DFT results

Formula	Symmetry	Case	Theory	DOS within ~0.4 eV of EF [states/eV per atom]
orthorhombic La-Al-Sn compound La4AlSn3	Pmm2	Cd at the Al position, site fraction 1/4	GGA-PBEsol	0.911
Ba4O3	R-3m	Sr substituting for Ba (3-fold site), 1 in 16	r2SCAN+SOC	0.376
tetragonal Hf3Si2 (hafnium silicide)	P4/mbm	Co at the Si position, site fraction 1/12	r²SCAN	0.671
monoclinic Pt4SSe3Te4	Pm	neutral vacant Se site (site 2 of 3), 24 atoms/cell	vdW-DF	0.372
ScHfCu	I4mm	neutral Hf-on-Sc antisite, 27-atom cell	r²SCAN	1.081
BaIr2Ga9	P6/mmm	-	SG4	0.201
tetragonal Ba-Au-Al compound BaAuAl6	P4/mmm	-	GGA-PBEsol	0.258
orthorhombic Sc-Ru-In compound Sc2Ru3In	Cmmm	-	GGA-PBEsol	0.940